According to r2SCAN, NdTaO4 (neodymium tantalum oxide) (space group P21/c) has a crystallographic density Dx of 7.82 g/cm^3 and an energy above the convex hull of competing phases of 127 meV/atom.
At the HSE06 level, CaSnN2 (space group R-3m) shows an E_form of -0.42 eV/atom.